First-principles data

amorphous phase of In-Ga-Zn-O with 3:1:1 cation stoichiometry, In atom (bonded to 5 O; 3.58 Å from the defect) at an O vacancy holding one H (charge -1; as H on metal; the missing O was bonded to 3 In; nearest metals In at 1.8 Å, In at 1.9 Å, In at 2.1 Å, Ga at 3.5 Å and In at 3.7 Å) / r²SCAN (remark: such values missed their lab check, which had only other elements; a learned potential made the glass; it may ionize in a larger cell; metals trap two of the electrons, and in HSE06 such forms are almost never as stable as charge +1) / C_Q(¹¹⁵In): 378 MHz / quadrupolar asymmetry parameter η_Q: 0.28
amorphous phase of In-Ga-Zn-O with 2:1:1 cation stoichiometry, In atom (bonded to 5 O at 2.04 to 2.42 Å), non-defective cell, melt-quench realization 6 / LAK on r2SCAN geometries (remark: such values missed their lab check, which had only other elements; a learned potential made the glass) / C_Q(¹¹⁵In): 241 MHz
a-InGaZnO₄ at a low density of 5.24 g/cm³, In atom (with a share of the trapped electrons; neighbours O at 2.16, 2.18 and 2.19 Å; nearest metal Ga at 3.07 Å; 2.86 Å from the defect) at interstitial H (charge -1; as a hydroxyl; nearest metals Zn at 2.4 Å, In at 2.7 Å, Zn at 2.8 Å, In at 2.9 Å and In at 2.9 Å) / r²SCAN (remark: such values missed their lab check, which had only other elements; a learned potential made the glass; it may ionize in a larger cell; metals trap two of the electrons, and in HSE06 such forms are almost never as stable as charge +1) / C_Q(¹¹⁵In): -111 MHz / quadrupolar asymmetry parameter η_Q: 0.58
In₂O₃ with an amorphous structure, In atom (bonded to 6 O at 2.12 to 2.37 Å), non-defective cell, melt-quench realization 1 / r²SCAN (remark: such values missed their lab check, which had only other elements; a learned potential made the glass) / C_Q(¹¹⁵In): -156 MHz / quadrupolar asymmetry parameter η_Q: 0.29
amorphous In-Ga-O with In:Ga = 3:1, In atom (bonded to 6 O at 2.14 to 2.25 Å), non-defective cell, melt-quench realization 1 / r2SCAN with semicore states (remark: such values missed their lab check, which had only other elements; a learned potential made the glass) / C_Q(¹¹⁵In): 185 MHz
amorphous In-Ga-Zn oxide (In:Ga:Zn = 4:2:3), In atom (with a share of the trapped electrons; neighbours O at 2.05, 2.16, 2.20, 2.31 and 2.42 Å; nearest metal Zn at 2.98 Å; 2.14 Å from the defect) at an O vacancy holding one H (charge -1; as H on metal; the missing O was bonded to 1 In, 1 Ga and 2 Zn; nearest metals In at 1.4 Å, In at 2.1 Å, In at 2.1 Å, Zn at 3.0 Å and Ga at 3.4 Å) / r²SCAN (remark: such values missed their lab check, which had only other elements; a learned potential made the glass; metals trap two of the electrons, and in HSE06 such forms are almost never as stable as charge +1) / C_Q(¹¹⁵In): -213 MHz / quadrupolar asymmetry parameter η_Q: 0.36
amorphous In-Ga-Zn oxide (In:Ga:Zn = 4:1:1), In atom (bonded to 5 O; 3.45 Å from the defect) at an O vacancy (charge +2; the missing O was bonded to 3 In and 1 Zn; nearest metals Zn at 2.1 Å, In at 2.4 Å, In at 2.7 Å, In at 2.8 Å and Ga at 3.2 Å) / r²SCAN (remark: such values missed their lab check, which had only other elements; a learned potential made the glass; includes a lasting rearrangement of the glass) / C_Q(¹¹⁵In): 219 MHz / quadrupolar asymmetry parameter η_Q: 0.42
amorphous phase of In-Ga-Zn-O with 3:1:2 cation stoichiometry, In atom (bonded to 4 O; to 5 O without the defect; 2.14 Å from the defect) at an O vacancy (charge 0; the missing O was bonded to 4 In; nearest metals In at 1.7 Å, In at 2.1 Å, In at 2.2 Å, In at 2.4 Å and Ga at 3.4 Å) / LAK on r2SCAN geometries (remark: such values missed their lab check, which had only other elements; a learned potential made the glass; includes a lasting rearrangement of the glass) / C_Q(¹¹⁵In): 188 MHz
amorphous In-Ga-O with In:Ga = 1:1, In atom (bonded to 6 O; 2.38 Å from the defect) at interstitial H (charge -1; as a hydroxyl; nearest metals In at 2.4 Å, In at 2.5 Å, Ga at 2.8 Å, In at 2.9 Å and In at 3.0 Å) / LAK on r2SCAN geometries (remark: such values missed their lab check, which had only other elements; a learned potential made the glass; it may ionize in a larger cell; metals trap two of the electrons, and in HSE06 such forms are almost never as stable as charge +1; includes a lasting rearrangement of the glass) / C_Q(¹¹⁵In): -137 MHz